Relaxed structures from a DFT study of N on O's site near the interface of SiO2 on the polar faces of GaN

They can include metastable forms and reference structures, such as a clean host or a free molecule. Learned potentials proposed many of the starting structures, and made any amorphous part.

A periodic cell (Ga158H12N151O145Si66, charge +1), relaxed in HSE06:
532
Lattice="11.0371 11.4701 0 -11.9201 11.4701 0 0.483 -0.349 25.1699" pbc="T T T"
N -9.15 8.892 0.437
N -3.034 7.225 0.485
N -3.366 18.707 0.538
N 4.596 11.029 0.621
N -6.87 11.191 0.619
N -2.115 4.192 0.699
N 0.094 6.516 0.732
N 5.469 7.974 0.69
N -6.064 8.056 0.675
N -2.514 15.668 0.701
N -5.667 16.441 0.747
N 5.801 16.351 0.723
N 2.803 17.219 0.69
N -0.28 17.967 0.72
N 2.398 8.658 0.826
N -0.744 9.555 0.83
N 1.47 11.866 0.824
N 0.595 14.926 0.827
N -1.176 21.066 0.834
N -1.16 1.207 0.907
N 1.009 3.508 0.862
N 3.162 5.83 0.883
N -3.739 10.373 0.861
N 7.742 10.355 0.861
N -10.011 11.984 0.857
N -1.575 12.658 0.901
N -4.699 13.442 0.888
N 6.749 13.384 0.885
N 3.678 14.162 0.954
N -7.793 14.26 0.982
Ga -7.386 9.403 1.213
Ga -3.48 5.45 1.252
Ga -6.467 6.228 1.345
Ga -1.259 7.748 1.286
Ga -4.281 8.569 1.322
Ga 1.056 10.038 1.33
Ga -10.417 10.132 1.322
Ga 3.294 12.315 1.349
Ga -3.855 16.932 1.288
Ga 1.479 18.558 1.259
Ga -1.588 19.234 1.294
Ga -2.513 2.438 1.436
Ga -0.383 4.76 1.364
Ga 7.251 8.549 1.355
Ga 4.16 9.301 1.361
Ga -5.136 11.622 1.397
Ga 6.314 11.575 1.381
Ga -8.187 12.414 1.375
Ga -2.902 13.913 1.439
Ga 2.35 15.469 1.411
Ga -0.757 16.218 1.353
Ga 0.563 1.735 1.51
Ga 2.754 4.028 1.468
Ga 4.987 6.235 1.466
Ga -1.994 10.893 1.5
Ga 9.476 10.908 1.503
Ga 0.165 13.152 1.478
Ga -6.013 14.708 1.506
Ga 5.438 14.659 1.515
Ga 1.75 7.003 1.6
N -3.42 5.509 3.245
N -7.374 9.347 3.211
N 1.479 18.536 3.24
N -0.34 4.735 3.328
N -6.482 6.274 3.29
N -1.232 7.78 3.271
N 7.21 8.536 3.296
N -4.284 8.553 3.273
N 4.131 9.302 3.322
N -10.439 10.096 3.28
N 1.044 10.053 3.295
N -5.15 11.615 3.347
N 6.318 11.591 3.343
N 3.252 12.348 3.328
N -8.228 12.39 3.341
N 2.342 15.456 3.346
N -0.75 16.204 3.309
N -3.842 16.98 3.26
N -1.639 19.261 3.262
N 0.586 1.697 3.425
N 2.77 3.991 3.396
N 4.992 6.263 3.38
N -2.04 10.85 3.419
N 9.431 10.856 3.421
N 0.168 13.145 3.4
N -2.944 13.918 3.385
N 8.509 13.914 3.384
N -6.03 14.688 3.421
N 5.432 14.667 3.426
N 1.861 7.018 3.483
Ga -2.985 7.271 3.947
Ga -6.061 8.066 3.914
Ga -9.114 8.836 3.926
Ga 2.79 17.25 3.934
Ga -0.291 18 3.907
Ga -1.186 1.183 4.03
Ga 0.997 3.489 4.017
Ga -2.114 4.245 3.965
Ga -5.164 5.007 3.969
Ga 3.231 5.753 4.043
Ga 0.061 6.509 4.014
Ga 5.451 8.047 4.001
Ga 2.363 8.824 4.012
Ga -0.724 9.543 3.967
Ga -3.829 10.328 3.97
Ga 7.65 10.326 3.981
Ga -6.92 11.101 3.961
Ga 4.564 11.087 3.996
Ga 1.484 11.841 3.97
Ga -9.998 11.871 3.972
Ga -1.608 12.646 4.021
Ga -4.71 13.392 4.009
Ga 6.751 13.376 4.007
Ga 3.649 14.15 3.99
Ga -7.817 14.171 4.013
Ga 0.579 14.946 3.983
Ga -2.517 15.719 3.964
Ga -5.579 16.476 4.011
Ga -3.382 18.742 3.955
Ga -1.155 21.031 3.958
N 1 3.472 5.944
N -2.109 4.248 5.915
N -5.172 5.007 5.915
N -2.976 7.282 5.906
N 5.445 8.047 5.948
N -6.05 8.057 5.884
N -9.119 8.837 5.886
N -0.724 9.556 5.915
N -3.835 10.329 5.922
N 7.645 10.326 5.931
N -6.924 11.1 5.92
N 4.556 11.093 5.947
N 1.46 11.85 5.92
N -10.017 11.863 5.92
N -4.735 13.397 5.941
N 6.736 13.387 5.94
N 3.64 14.164 5.939
N 0.565 14.934 5.913
N -2.535 15.722 5.909
N -5.598 16.477 5.946
N 2.795 17.238 5.879
N -0.3 17.996 5.873
N -3.398 18.751 5.909
N -1.16 21.035 5.903
N -1.187 1.17 5.972
N 3.244 5.759 5.964
N 0.107 6.518 5.953
N 2.36 8.834 5.952
N -1.622 12.638 5.964
N -7.829 14.175 5.959
Ga 1.905 7.036 6.542
Ga -2.058 10.826 6.548
Ga 9.425 10.825 6.549
Ga -2.967 13.928 6.536
Ga 8.498 13.926 6.54
Ga 5.419 14.691 6.547
Ga 2.317 15.47 6.544
Ga -0.757 16.205 6.528
Ga 1.478 18.514 6.499
Ga -1.631 19.266 6.54
Ga 0.599 1.677 6.575
Ga 2.754 3.988 6.589
Ga -0.34 4.721 6.568
Ga -3.427 5.512 6.594
Ga -6.489 6.278 6.562
Ga 5.003 6.268 6.617
Ga -1.222 7.8 6.571
Ga -4.292 8.555 6.57
Ga 7.21 8.552 6.594
Ga -7.359 9.318 6.567
Ga 4.127 9.315 6.608
Ga -10.451 10.089 6.575
Ga 1.018 10.088 6.602
Ga -5.154 11.607 6.564
Ga 6.325 11.604 6.578
Ga -8.259 12.371 6.557
Ga 3.215 12.368 6.56
Ga 0.164 13.147 6.565
Ga -6.049 14.691 6.571
Ga -3.848 16.982 6.605
N 1.491 18.517 8.425
N 0.61 1.669 8.527
N 2.718 4.007 8.52
N -0.339 4.71 8.501
N 1.929 7.043 8.462
N -1.22 7.801 8.513
N -4.281 8.559 8.532
N 7.209 8.557 8.549
N -7.347 9.317 8.538
N -2.042 10.814 8.494
N 9.441 10.812 8.494
N -5.15 11.611 8.517
N 6.329 11.609 8.527
N -8.273 12.374 8.504
N 3.203 12.372 8.506
N 0.17 13.141 8.52
N -2.992 13.927 8.462
N 8.482 13.926 8.464
N -6.07 14.702 8.512
N 5.405 14.701 8.492
N 2.279 15.483 8.482
N -0.774 16.187 8.469
N 4.55 17.745 8.523
N -1.649 19.269 8.489
N 0.581 21.565 8.547
N -3.446 5.51 8.555
N 4.998 6.271 8.566
N 4.136 9.315 8.571
N 1.017 10.094 8.569
N -3.88 16.979 8.563
Ga 0.156 6.52 9.02
Ga -1.647 12.645 9.014
Ga 9.83 12.645 9.016
Ga -0.276 17.991 9
Ga -2.111 4.22 9.139
Ga -6.928 11.134 9.115
Ga 4.551 11.137 9.129
Ga -4.749 13.418 9.129
Ga 6.724 13.422 9.126
Ga -7.864 14.197 9.07
Ga 3.609 14.202 9.051
Ga -2.539 15.691 9.133
Ga 1.898 20.267 9.133
Ga 0.976 3.456 9.207
Ga 3.218 5.771 9.198
Ga -2.972 7.284 9.206
Ga -6.017 8.026 9.2
Ga 5.471 8.027 9.225
Ga 2.337 8.795 9.155
Ga -0.734 9.547 9.219
Ga -3.803 10.343 9.165
Ga 7.683 10.344 9.169
Ga -10.008 11.867 9.227
Ga 1.469 11.869 9.232
Ga 0.54 14.933 9.181
Ga 5.821 16.457 9.234
Ga 2.777 17.244 9.167
Ga -3.396 18.753 9.204
Ga -1.166 21.015 9.205
Ga -5.647 16.454 9.261
N 0.221 6.522 10.883
N -1.684 12.655 10.89
N 9.793 12.658 10.889
N -7.931 14.23 10.95
N 3.541 14.233 10.93
N -0.221 17.991 10.866
N -2.126 4.209 11.073
N 3.229 5.767 11.117
N 2.379 8.801 11.097
N -3.739 10.37 11.111
N 7.746 10.372 11.11
N -6.946 11.151 11.091
N 4.534 11.157 11.104
N -4.793 13.426 11.072
N 6.681 13.432 11.07
N -2.563 15.677 11.071
N 2.784 17.238 11.088
N 1.935 20.272 11.079
N 0.894 3.43 11.223
N -2.974 7.271 11.178
N -5.997 8.051 11.218
N 5.487 8.056 11.235
N -0.695 9.488 11.243
N 0.455 14.904 11.202
N 5.77 16.43 11.245
N -3.406 18.74 11.175
N -1.128 20.958 11.24
N -9.99 11.878 11.279
N 1.487 11.88 11.287
N -5.704 16.429 11.271
Ga -7.349 9.343 11.46
Ga 4.131 9.348 11.475
Ga -0.38 4.846 11.617
Ga -0.817 16.318 11.608
Ga 0.434 1.572 11.706
Ga -1.136 7.598 11.674
Ga -1.944 10.91 11.68
Ga 9.542 10.911 11.671
Ga -5.124 11.631 11.69
Ga 6.36 11.635 11.684
Ga -8.17 12.516 11.726
Ga 3.306 12.525 11.729
Ga -0.006 13.049 11.689
Ga -2.999 13.884 11.661
Ga 8.478 13.887 11.658
Ga -6.198 14.588 11.723
Ga 5.272 14.595 11.706
Ga -1.57 19.069 11.67
Ga 2.717 3.998 11.793
Ga -3.466 5.451 11.77
Ga 1.894 7.002 11.794
Ga 2.275 15.473 11.777
Ga -3.898 16.922 11.776
Ga 1.454 18.472 11.771
Ga -4.213 8.622 11.88
Ga 7.277 8.622 11.876
Ga 1.088 10.032 11.905
Ga 0.656 21.504 11.905
Ga 4.91 6.277 11.98
Ga 4.465 17.739 11.955
O -0.867 6.05 13.063
O -1.301 17.522 13.06
O -0.992 11.788 13.185
O 10.52 11.81 13.175
O -7.025 13.513 13.194
O 4.418 13.533 13.182
H 2.735 3.926 13.32
H 1.68 6.928 13.307
H 2.286 15.409 13.306
H 1.231 18.406 13.284
O -5.315 11.287 13.421
O 6.209 11.31 13.421
O -2.998 13.456 13.419
O 8.499 13.464 13.418
O -3.308 5.308 13.558
O 1.431 9.71 13.64
O -10.006 9.761 13.647
O -3.741 16.785 13.565
O -4.093 8.942 13.671
O 7.424 8.948 13.662
O 4.755 6.451 13.8
O 4.314 17.842 13.78
Si -1.894 5.588 14.249
Si -2.124 12.392 14.248
Si 9.381 12.404 14.24
Si -2.321 17.046 14.25
Si -4.441 10.355 14.389
Si 7.082 10.361 14.375
O -3.029 11.132 14.741
O 8.5 11.125 14.726
Si -6.978 13.878 14.798
Si 4.492 13.901 14.785
Si -9.116 9.484 14.941
Si 2.335 9.486 14.934
O 3.539 10.592 14.865
O -5.902 15.105 14.902
O 5.598 15.102 14.864
O -1.781 15.708 14.948
O 2.692 19.536 14.924
O -1.355 4.262 14.972
O 3.066 8.05 15.029
O -7.962 10.632 14.986
Si 3.893 6.668 15.149
Si 3.455 18.126 15.118
O 2.813 5.447 15.303
O -1.895 6.836 15.279
O -8.448 14.333 15.283
O 3.05 14.382 15.327
O 2.343 16.941 15.324
O -2.316 18.265 15.312
O -0.91 1.684 15.458
O -1.367 13.141 15.462
O 0.957 3.496 15.676
O -5.412 10.226 15.693
O 6.095 10.232 15.667
O 4.96 12.65 15.673
O -6.505 12.658 15.731
O 0.521 14.946 15.687
Si -0.608 3.206 15.931
Si 2.48 3.984 15.894
Si 4.719 11.061 15.88
Si -1.047 14.662 15.93
Si 2.026 15.479 15.936
O -4.141 5.83 16.027
Si -6.762 11.075 15.982
O -4.585 17.285 16.054
Si -5.177 15.762 16.195
Si 6.312 15.773 16.156
O 1.444 9.691 16.252
O 1.045 21.03 16.281
Si -3.001 6.938 16.439
O -6.729 6.757 16.534
Si -3.439 18.384 16.454
O 4.755 6.743 16.564
O -3.359 8.506 16.669
O 8.13 8.487 16.654
O -4.043 14.747 16.72
O 7.44 14.758 16.696
O -1.117 9.965 16.76
O -1.473 21.276 16.827
O -6.315 15.883 17.344
O 5.156 15.888 17.29
Si 0.343 9.619 17.399
O 4.187 10.802 17.379
O -1.152 3.339 17.468
O 2.662 4.043 17.474
Si 8.972 9.615 17.468
Si -2.557 9.683 17.456
O -7.245 10.829 17.507
O -1.593 14.816 17.465
O 2.149 15.562 17.523
Si -0.001 21.012 17.475
O 8.087 10.954 17.65
O -3.518 10.963 17.684
Si 4.797 17.375 17.844
Si 5.227 5.899 17.888
O -2.405 6.451 17.86
O -2.86 17.933 17.895
Si -2.683 3.189 18.037
O 0.287 8.118 18.042
Si -3.115 14.659 18.052
O 0.063 19.578 18.246
O -10.656 10.736 18.514
O 0.754 10.746 18.505
O -4.915 6.404 18.675
O 6.553 6.384 18.75
Si 2.654 4.857 18.845
O -3.343 13.274 18.83
O 8.107 13.269 18.804
O 3.991 5.781 18.924
Si 4.395 11.304 18.892
Si 7.525 11.774 18.943
Si 2.29 16.298 18.934
O 3.604 17.249 18.92
O 1.333 5.783 18.982
Si -3.385 5.946 19.047
O 9.319 9.168 18.993
O -2.122 9.26 18.965
Si -7.098 11.373 19.02
Si -3.983 11.805 19.002
O -3.149 4.341 19.087
O 5.933 11.749 19.053
O -3.581 15.809 19.106
Si -3.819 17.413 19.092
O -5.57 11.853 19.192
O 3.506 12.629 19.168
O -8.024 12.693 19.23
O 1.015 17.249 19.238
Si 0.826 7.281 19.321
Si 0.552 18.763 19.557
O 2.147 8.092 19.767
O 3.978 10.047 19.849
O 2.703 3.679 19.932
Si -10.826 11.298 20.024
Si 0.674 11.304 20.026
O 2.45 15.084 19.972
O -7.501 10.165 20.054
O 1.514 1.378 20.195
Si 2.675 13.515 20.247
Si -8.957 13.589 20.213
O 1.825 19.551 20.171
Si -2.1 10.123 20.338
Si 9.346 10.083 20.333
O 8.059 11.049 20.299
O -3.402 11.071 20.333
O 1.195 12.817 20.255
O -2.935 6.614 20.437
O -0.322 7.15 20.483
O -0.85 11.132 20.514
O 10.602 11.081 20.464
O -3.311 18.038 20.495
Si 2.775 9.296 20.618
O -0.683 18.65 20.62
Si -8.665 9.409 20.909
O 1.619 10.376 20.954
O -9.89 10.456 21.033
Si -1.745 7.368 21.233
Si -2.139 18.84 21.275
O -2.045 8.947 21.429
O -2.516 20.405 21.457
O 3.546 13.521 21.606
O -8.194 13.667 21.627
O 3.116 8.611 22.051
O -8.253 8.967 22.422
O 4.878 11.375 22.378
O -6.304 12.008 22.506
O -1.86 6.767 22.769
Si 4.416 12.856 22.779
Si -7.219 13.27 22.815
O -2.127 18.283 22.835
O 0.785 7.718 23.223
Si 2.158 8.547 23.346
O 5.577 8.708 23.348
O -5.828 9.087 23.459
O 5.607 13.69 23.499
O -6.424 14.553 23.459
O 4.504 15.984 23.468
O 1.92 16.559 23.528
O 0.707 19.164 23.536
O -1.707 2.24 23.62
O -3.124 4.429 23.629
O -0.42 4.6 23.566
O 2.345 5.3 23.579
O -4.533 6.633 23.618
O -2.019 13.683 23.618
O -3.488 15.791 23.587
O -0.811 16.078 23.567
O 1.112 1.204 23.745
O 0.734 12.472 23.669
O -4.715 17.94 23.681
O 4.932 6.051 23.758
O 8.275 8.626 23.846
O -3.201 8.665 23.82
Ga 5.541 10.478 23.778
O 9.873 10.671 23.827
Ga -5.854 10.85 23.803
O 7.251 11.104 23.815
O 3.84 18.436 23.788
Si 1.886 20.208 23.776
Ga 0.654 6.002 23.89
Si -2.971 7.078 23.904
O 1.925 10.067 23.856
O -9.759 10.255 23.879
O -1.537 10.607 23.85
O -4.079 11.276 23.854
Ga 6.156 15.447 23.928
Ga 0.362 17.402 23.923
Si -1.702 3.778 24.047
O 3.293 12.485 23.955
O -8.237 12.623 23.962
Si -2.059 15.216 24.047
Ga -5.249 15.87 23.979
Si -3.214 18.565 23.98
Ga -0.629 0.905 24.106
Si 5.875 7.381 24.105
Si -5.748 7.647 24.072
Ga -1.004 12.31 24.097
Si 3.367 16.894 24.061
Si 1.955 11.641 24.233
Si -3.015 10.179 24.268
Si 8.431 10.163 24.266
Si -9.593 11.804 24.274
Si 3.438 6.056 24.422
N 3.06 7.771 24.63
H 1.502 3.1 25.012
H -0.335 9.311 24.984
H -4.18 13.041 25.037
H 7.192 13.005 25.031
H 1.09 14.542 24.975
H -0.745 20.819 24.988
H 4.23 13.82 25.108
H -7.261 13.983 25.139
